DFT results

Compound & System & Method & Minimum Hf–O bond length [Å] & Longest Hf–O bond length [Å] & Hf–C bond length to the adsorbate [Å] \\
\hline
hydroxyl-covered monoclinic HfO$_2$(-111) with OH densities of 2.3 nm⁻² (terminal) and 2.3 nm⁻² (bridging) & surface Hf atom (bonded to 6 O, and to C of the adsorbate; 1.6 Å below the adsorbate-free surface's top heavy atom) beside intact adsorbed RuCp2, coverage 0.76 per nm² & r2SCAN+rVV10 & 2.03 & 2.21 & 2.86 \\